{"formula": "O-substituted cubic BN (F-43m) ([O] = 1.3×10²¹ cm⁻³, 1.56% of N sites)", "case": "neutral dopants arranged periodically, fixed undoped r2SCAN cell, without spin-orbit interaction", "xc": "r2SCAN", "remark": "the same calculation in HSE06 missed its lab check; the mass is rough, as the band is strongly mixed", "optical effective mass of the electrons [m_e]": 0.430, "unscreened plasma energy [eV]": 2.07}
{"formula": "Zn2SnO4 (P4122) with substitutional W_Sn on 6.25% of Sn sites, 7.7×10²⁰ /cm³", "case": "neutral dopants arranged periodically, fixed undoped r2SCAN cell, without spin-orbit interaction", "xc": "LAK on r2SCAN geometries", "remark": "the same calculation in HSE06 missed its lab check; the mass is rough, as the band is strongly mixed; dopant states pin the Fermi level, so the carrier count is an estimate", "optical effective mass of the electrons [m_e]": 0.416, "unscreened plasma energy [eV]": 1.42}